First-principles data

## gaseous MoH2F, name: fluorodihydridomolybdenum
G0W0@ωB97X-D3(BJ)//ωB97X-D3(BJ) results
remark: not checked against measurements
binding energy of occupied level 1, counted from the highest, with levels of like energy grouped: 9.2 eV
binding energy of occupied level 2, counted from the highest, with levels of like energy grouped: 9.6 eV
binding energy of occupied level 3, counted from the highest, with levels of like energy grouped: 11.5 eV
binding energy of occupied level 4, counted from the highest, with levels of like energy grouped: 11.7 eV
binding energy of occupied level 5, counted from the highest, with levels of like energy grouped: 11.9 eV
binding energy of occupied level 6, counted from the highest, with levels of like energy grouped: 12.1 eV

## gaseous SbFBr, name: bromofluoroantimony
G0W0@ωB97X-D3(BJ)//ωB97X-D3(BJ) results
remark: not checked against measurements
binding energy of occupied level 1, counted from the highest, with levels of like energy grouped: 8.5 eV
binding energy of occupied level 2, counted from the highest, with levels of like energy grouped: 11.1 eV
binding energy of occupied level 3, counted from the highest, with levels of like energy grouped: 11.2 eV
binding energy of occupied level 4, counted from the highest, with levels of like energy grouped: 11.5 eV
binding energy of occupied level 5, counted from the highest, with levels of like energy grouped: 11.6 eV
binding energy of occupied level 6, counted from the highest, with levels of like energy grouped: 11.7 eV

## gaseous PO2, name: phosphorus dioxide
G0W0@ωB97X-D3(BJ)//ωB97X-D3(BJ) results
remark: not checked against measurements
binding energy of occupied level 1, counted from the highest, with levels of like energy grouped: 11.7 eV
binding energy of occupied level 2, counted from the highest, with levels of like energy grouped: 13.0 eV
binding energy of occupied level 3, counted from the highest, with levels of like energy grouped: 13.4 eV
binding energy of occupied level 4, counted from the highest, with levels of like energy grouped: 15.2 eV
binding energy of occupied level 5, counted from the highest, with levels of like energy grouped: 15.3 eV
binding energy of occupied level 6, counted from the highest, with levels of like energy grouped: 15.7 eV

## gaseous MoO2Cl2, name: dichlorodioxomolybdenum
G0W0@ωB97X-D3(BJ)//ωB97X-D3(BJ) results
remark: not checked against measurements
binding energy of occupied level 1, counted from the highest, with levels of like energy grouped: 12.3 eV
binding energy of occupied level 2, counted from the highest, with levels of like energy grouped: 12.4 eV
binding energy of occupied level 3, counted from the highest, with levels of like energy grouped: 12.8 eV
binding energy of occupied level 4, counted from the highest, with levels of like energy grouped: 13.3 eV
binding energy of occupied level 5, counted from the highest, with levels of like energy grouped: 14.0 eV
binding energy of occupied level 6, counted from the highest, with levels of like energy grouped: 14.7 eV

## gaseous SnMe2F2, name: difluorodimethyltin
G0W0@ωB97X-D3(BJ)//ωB97X-D3(BJ) results
binding energy of occupied level 1, counted from the highest, with levels of like energy grouped: 11.3 eV

## gaseous CF3OCHF2, name: difluoromethyl trifluoromethyl ether
G0W0@ωB97X-D3(BJ)//ωB97X-D3(BJ) results
binding energy of occupied level 1, counted from the highest, with levels of like energy grouped: 14.0 eV
binding energy of occupied level 2, counted from the highest, with levels of like energy grouped: 14.7 eV
binding energy of occupied level 3, counted from the highest, with levels of like energy grouped: 15.9 eV
binding energy of occupied level 4, counted from the highest, with levels of like energy grouped: 16.3 eV
binding energy of occupied level 5, counted from the highest, with levels of like energy grouped: 16.9 eV
binding energy of occupied level 6, counted from the highest, with levels of like energy grouped: 17.9 eV

## gaseous TeO, name: tellurium monoxide
G0W0@ωB97X-D3(BJ)//ωB97X-D3(BJ) results
remark: not checked against measurements
binding energy of occupied level 1, counted from the highest, with levels of like energy grouped: 9.4 eV
binding energy of occupied level 2, counted from the highest, with levels of like energy grouped: 11.2 eV
binding energy of occupied level 3, counted from the highest, with levels of like energy grouped: 12.3 eV
binding energy of occupied level 4, counted from the highest, with levels of like energy grouped: 13.0 eV
binding energy of occupied level 5, counted from the highest, with levels of like energy grouped: 18.2 eV
binding energy of occupied level 6, counted from the highest, with levels of like energy grouped: 19.7 eV

## gaseous Ru(EtCp)Et, name: ethyl(ethylcyclopentadienyl)ruthenium
G0W0@ωB97X-D3(BJ)//ωB97X-D3(BJ) results
remark: not checked against measurements
binding energy of occupied level 1, counted from the highest, with levels of like energy grouped: 6.8 eV
binding energy of occupied level 2, counted from the highest, with levels of like energy grouped: 7.1 eV
binding energy of occupied level 3, counted from the highest, with levels of like energy grouped: 7.4 eV
binding energy of occupied level 4, counted from the highest, with levels of like energy grouped: 8.3 eV
binding energy of occupied level 5, counted from the highest, with levels of like energy grouped: 9.5 eV
binding energy of occupied level 6, counted from the highest, with levels of like energy grouped: 9.8 eV

## gaseous (CF3)2CHOH, name: hexafluoroisopropanol
G0W0@ωB97X-D3(BJ)//ωB97X-D3(BJ) results
binding energy of occupied level 1, counted from the highest, with levels of like energy grouped: 12.5 eV
binding energy of occupied level 2, counted from the highest, with levels of like energy grouped: 14.0 eV
binding energy of occupied level 3, counted from the highest, with levels of like energy grouped: 15.2 eV
binding energy of occupied level 4, counted from the highest, with levels of like energy grouped: 15.8 eV
binding energy of occupied level 5, counted from the highest, with levels of like energy grouped: 16.1 eV
binding energy of occupied level 6, counted from the highest, with levels of like energy grouped: 16.2 eV

## gaseous TaFCl3, name: trichlorofluorotantalum
G0W0@ωB97X-D3(BJ)//ωB97X-D3(BJ) results
remark: not checked against measurements
binding energy of occupied level 1, counted from the highest, with levels of like energy grouped: 7.8 eV
binding energy of occupied level 2, counted from the highest, with levels of like energy grouped: 12.1 eV
binding energy of occupied level 3, counted from the highest, with levels of like energy grouped: 12.5 eV
binding energy of occupied level 4, counted from the highest, with levels of like energy grouped: 13.0 eV
binding energy of occupied level 5, counted from the highest, with levels of like energy grouped: 13.3 eV
binding energy of occupied level 6, counted from the highest, with levels of like energy grouped: 13.7 eV

## gaseous Al(CH2SiMe3)Cl2, name: dichloro(trimethylsilylmethyl)aluminium
G0W0@ωB97X-D3(BJ)//ωB97X-D3(BJ) results
binding energy of occupied level 1, counted from the highest, with levels of like energy grouped: 10.3 eV

## gaseous Ga(NEtMe)2, name: bis(ethylmethylamido)gallium
G0W0@ωB97X-D3(BJ)//ωB97X-D3(BJ) results
remark: not checked against measurements
binding energy of occupied level 1, counted from the highest, with levels of like energy grouped: 7.2 eV
binding energy of occupied level 2, counted from the highest, with levels of like energy grouped: 7.9 eV
binding energy of occupied level 3, counted from the highest, with levels of like energy grouped: 8.3 eV
binding energy of occupied level 4, counted from the highest, with levels of like energy grouped: 8.6 eV
binding energy of occupied level 5, counted from the highest, with levels of like energy grouped: 10.8 eV
binding energy of occupied level 6, counted from the highest, with levels of like energy grouped: 11.1 eV

## gaseous Hf(OiPr)2, name: diisopropoxohafnium
G0W0@ωB97X-D3(BJ)//ωB97X-D3(BJ) results
remark: not checked against measurements
binding energy of occupied level 1, counted from the highest, with levels of like energy grouped: 6.4 eV
binding energy of occupied level 2, counted from the highest, with levels of like energy grouped: 10.5 eV
binding energy of occupied level 3, counted from the highest, with levels of like energy grouped: 10.9 eV
binding energy of occupied level 4, counted from the highest, with levels of like energy grouped: 13.0 eV
binding energy of occupied level 5, counted from the highest, with levels of like energy grouped: 13.0 eV
binding energy of occupied level 6, counted from the highest, with levels of like energy grouped: 13.5 eV

## gaseous ZrH(NHMe)3, name: hydridotris(methylamido)zirconium
G0W0@ωB97X-D3(BJ)//ωB97X-D3(BJ) results
remark: not checked against measurements
binding energy of occupied level 1, counted from the highest, with levels of like energy grouped: 8.8 eV
binding energy of occupied level 2, counted from the highest, with levels of like energy grouped: 9.0 eV
binding energy of occupied level 3, counted from the highest, with levels of like energy grouped: 9.4 eV
binding energy of occupied level 4, counted from the highest, with levels of like energy grouped: 11.6 eV
binding energy of occupied level 5, counted from the highest, with levels of like energy grouped: 14.0 eV
binding energy of occupied level 6, counted from the highest, with levels of like energy grouped: 14.3 eV

## gaseous MoCp, name: (cyclopentadienyl)molybdenum
G0W0@ωB97X-D3(BJ)//ωB97X-D3(BJ) results
remark: not checked against measurements
binding energy of occupied level 1, counted from the highest, with levels of like energy grouped: 6.2 eV
binding energy of occupied level 2, counted from the highest, with levels of like energy grouped: 6.2 eV
binding energy of occupied level 3, counted from the highest, with levels of like energy grouped: 7.8 eV
binding energy of occupied level 4, counted from the highest, with levels of like energy grouped: 8.0 eV
binding energy of occupied level 5, counted from the highest, with levels of like energy grouped: 8.7 eV
binding energy of occupied level 6, counted from the highest, with levels of like energy grouped: 9.6 eV

## gaseous WFCl, name: chlorofluorotungsten
G0W0@ωB97X-D3(BJ)//ωB97X-D3(BJ) results
remark: not checked against measurements; a ground state's spin is unsure
binding energy of occupied level 1, counted from the highest, with levels of like energy grouped: 7.7 eV
binding energy of occupied level 2, counted from the highest, with levels of like energy grouped: 9.3 eV
binding energy of occupied level 3, counted from the highest, with levels of like energy grouped: 9.5 eV
binding energy of occupied level 4, counted from the highest, with levels of like energy grouped: 13.1 eV
binding energy of occupied level 5, counted from the highest, with levels of like energy grouped: 13.9 eV
binding energy of occupied level 6, counted from the highest, with levels of like energy grouped: 16.0 eV

## gaseous Hf(SMe)4, name: tetrakis(methanethiolato)hafnium
G0W0@ωB97X-D3(BJ)//ωB97X-D3(BJ) results
remark: not checked against measurements
binding energy of occupied level 1, counted from the highest, with levels of like energy grouped: 9.0 eV
binding energy of occupied level 2, counted from the highest, with levels of like energy grouped: 9.4 eV
binding energy of occupied level 3, counted from the highest, with levels of like energy grouped: 10.1 eV
binding energy of occupied level 4, counted from the highest, with levels of like energy grouped: 10.4 eV
binding energy of occupied level 5, counted from the highest, with levels of like energy grouped: 12.7 eV
binding energy of occupied level 6, counted from the highest, with levels of like energy grouped: 15.1 eV

## gaseous Pd(NH2)(hfac), name: amido(hexafluoroacetylacetonato)palladium
G0W0@ωB97X-D3(BJ)//ωB97X-D3(BJ) results
remark: not checked against measurements
binding energy of occupied level 1, counted from the highest, with levels of like energy grouped: 9.5 eV
binding energy of occupied level 2, counted from the highest, with levels of like energy grouped: 9.7 eV
binding energy of occupied level 3, counted from the highest, with levels of like energy grouped: 10.0 eV
binding energy of occupied level 4, counted from the highest, with levels of like energy grouped: 10.7 eV
binding energy of occupied level 5, counted from the highest, with levels of like energy grouped: 11.2 eV
binding energy of occupied level 6, counted from the highest, with levels of like energy grouped: 12.0 eV

## gaseous TiCp(OH), name: (cyclopentadienyl)(hydroxo)titanium
G0W0@ωB97X-D3(BJ)//ωB97X-D3(BJ) results
remark: not checked against measurements
binding energy of occupied level 1, counted from the highest, with levels of like energy grouped: 6.1 eV
binding energy of occupied level 2, counted from the highest, with levels of like energy grouped: 7.1 eV
binding energy of occupied level 3, counted from the highest, with levels of like energy grouped: 9.1 eV
binding energy of occupied level 4, counted from the highest, with levels of like energy grouped: 11.1 eV
binding energy of occupied level 5, counted from the highest, with levels of like energy grouped: 13.2 eV
binding energy of occupied level 6, counted from the highest, with levels of like energy grouped: 13.4 eV

## gaseous InMe(OtBu), name: (tert-butoxo)(methyl)indium
G0W0@ωB97X-D3(BJ)//ωB97X-D3(BJ) results
remark: not checked against measurements
binding energy of occupied level 1, counted from the highest, with levels of like energy grouped: 7.4 eV
binding energy of occupied level 2, counted from the highest, with levels of like energy grouped: 9.2 eV
binding energy of occupied level 3, counted from the highest, with levels of like energy grouped: 9.3 eV
binding energy of occupied level 4, counted from the highest, with levels of like energy grouped: 9.8 eV
binding energy of occupied level 5, counted from the highest, with levels of like energy grouped: 10.8 eV
binding energy of occupied level 6, counted from the highest, with levels of like energy grouped: 11.4 eV

## gaseous SiMeF3, name: trifluoro(methyl)silane
G0W0@ωB97X-D3(BJ)//ωB97X-D3(BJ) results
binding energy of occupied level 1, counted from the highest, with levels of like energy grouped: 13.4 eV
binding energy of occupied level 2, counted from the highest, with levels of like energy grouped: 15.2 eV
binding energy of occupied level 3, counted from the highest, with levels of like energy grouped: 15.6 eV
binding energy of occupied level 4, counted from the highest, with levels of like energy grouped: 16.2 eV
binding energy of occupied level 5, counted from the highest, with levels of like energy grouped: 16.8 eV
binding energy of occupied level 6, counted from the highest, with levels of like energy grouped: 17.4 eV

## gaseous Al(vinyl)Cl, name: chloro(vinyl)aluminium
G0W0@ωB97X-D3(BJ)//ωB97X-D3(BJ) results
remark: not checked against measurements
binding energy of occupied level 1, counted from the highest, with levels of like energy grouped: 8.2 eV
binding energy of occupied level 2, counted from the highest, with levels of like energy grouped: 10.6 eV
binding energy of occupied level 3, counted from the highest, with levels of like energy grouped: 11.2 eV
binding energy of occupied level 4, counted from the highest, with levels of like energy grouped: 11.7 eV
binding energy of occupied level 5, counted from the highest, with levels of like energy grouped: 12.0 eV
binding energy of occupied level 6, counted from the highest, with levels of like energy grouped: 13.9 eV

## gaseous Ge(NMe2)2, name: bis(dimethylamido)germanium
G0W0@ωB97X-D3(BJ)//ωB97X-D3(BJ) results
binding energy of occupied level 1, counted from the highest, with levels of like energy grouped: 7.9 eV
binding energy of occupied level 2, counted from the highest, with levels of like energy grouped: 9.0 eV
binding energy of occupied level 3, counted from the highest, with levels of like energy grouped: 9.1 eV
binding energy of occupied level 4, counted from the highest, with levels of like energy grouped: 11.6 eV
binding energy of occupied level 5, counted from the highest, with levels of like energy grouped: 13.0 eV
binding energy of occupied level 6, counted from the highest, with levels of like energy grouped: 13.8 eV

## gaseous IrH(PF3)4, name: hydridotetrakis(trifluorophosphine)iridium
G0W0@ωB97X-D3(BJ)//ωB97X-D3(BJ) results
remark: not checked against measurements
binding energy of occupied level 1, counted from the highest, with levels of like energy grouped: 9.3 eV
binding energy of occupied level 2, counted from the highest, with levels of like energy grouped: 11.4 eV
binding energy of occupied level 3, counted from the highest, with levels of like energy grouped: 12.0 eV
binding energy of occupied level 4, counted from the highest, with levels of like energy grouped: 14.1 eV
binding energy of occupied level 5, counted from the highest, with levels of like energy grouped: 14.9 eV
binding energy of occupied level 6, counted from the highest, with levels of like energy grouped: 16.0 eV

## gaseous GaMe3(AsH3), name: (arsine)trimethylgallium
G0W0@ωB97X-D3(BJ)//ωB97X-D3(BJ) results
binding energy of occupied level 1, counted from the highest, with levels of like energy grouped: 9.3 eV

## gaseous Me2CO, name: acetone
G0W0@ωB97X-D3(BJ)//ωB97X-D3(BJ) results
binding energy of occupied level 1, counted from the highest, with levels of like energy grouped: 10.0 eV
binding energy of occupied level 2, counted from the highest, with levels of like energy grouped: 12.9 eV
binding energy of occupied level 3, counted from the highest, with levels of like energy grouped: 13.8 eV
binding energy of occupied level 4, counted from the highest, with levels of like energy grouped: 14.3 eV
binding energy of occupied level 5, counted from the highest, with levels of like energy grouped: 14.5 eV
binding energy of occupied level 6, counted from the highest, with levels of like energy grouped: 15.9 eV

## gaseous MnMe(CO), name: carbonyl(methyl)manganese
G0W0@ωB97X-D3(BJ)//ωB97X-D3(BJ) results
remark: not checked against measurements; a structure keeps a stray imaginary mode
binding energy of occupied level 1, counted from the highest, with levels of like energy grouped: 6.8 eV
binding energy of occupied level 2, counted from the highest, with levels of like energy grouped: 9.2 eV
binding energy of occupied level 3, counted from the highest, with levels of like energy grouped: 9.5 eV
binding energy of occupied level 4, counted from the highest, with levels of like energy grouped: 10.5 eV
binding energy of occupied level 5, counted from the highest, with levels of like energy grouped: 10.6 eV
binding energy of occupied level 6, counted from the highest, with levels of like energy grouped: 11.2 eV

## gaseous SnMe3(OiPr), name: isopropoxotrimethyltin
G0W0@ωB97X-D3(BJ)//ωB97X-D3(BJ) results
binding energy of occupied level 1, counted from the highest, with levels of like energy grouped: 9.3 eV

## gaseous RhHF2, name: difluorohydridorhodium
G0W0@ωB97X-D3(BJ)//ωB97X-D3(BJ) results
remark: not checked against measurements
binding energy of occupied level 1, counted from the highest, with levels of like energy grouped: 10.7 eV
binding energy of occupied level 2, counted from the highest, with levels of like energy grouped: 11.6 eV
binding energy of occupied level 3, counted from the highest, with levels of like energy grouped: 11.8 eV
binding energy of occupied level 4, counted from the highest, with levels of like energy grouped: 12.0 eV
binding energy of occupied level 5, counted from the highest, with levels of like energy grouped: 12.9 eV
binding energy of occupied level 6, counted from the highest, with levels of like energy grouped: 14.0 eV

## gaseous In(NMe3), name: (trimethylamine)indium
G0W0@ωB97X-D3(BJ)//ωB97X-D3(BJ) results
remark: not checked against measurements
binding energy of occupied level 1, counted from the highest, with levels of like energy grouped: 4.6 eV
binding energy of occupied level 2, counted from the highest, with levels of like energy grouped: 8.5 eV
binding energy of occupied level 3, counted from the highest, with levels of like energy grouped: 8.9 eV
binding energy of occupied level 4, counted from the highest, with levels of like energy grouped: 10.8 eV
binding energy of occupied level 5, counted from the highest, with levels of like energy grouped: 11.2 eV
binding energy of occupied level 6, counted from the highest, with levels of like energy grouped: 13.6 eV

## gaseous GeMe2Cl2, name: dichlorodimethylgermane
G0W0@ωB97X-D3(BJ)//ωB97X-D3(BJ) results
binding energy of occupied level 1, counted from the highest, with levels of like energy grouped: 11.0 eV
binding energy of occupied level 2, counted from the highest, with levels of like energy grouped: 11.4 eV
binding energy of occupied level 3, counted from the highest, with levels of like energy grouped: 11.7 eV
binding energy of occupied level 4, counted from the highest, with levels of like energy grouped: 12.9 eV
binding energy of occupied level 5, counted from the highest, with levels of like energy grouped: 13.1 eV
binding energy of occupied level 6, counted from the highest, with levels of like energy grouped: 14.9 eV

## gaseous Al(OEt), name: ethoxoaluminium
G0W0@ωB97X-D3(BJ)//ωB97X-D3(BJ) results
binding energy of occupied level 1, counted from the highest, with levels of like energy grouped: 8.8 eV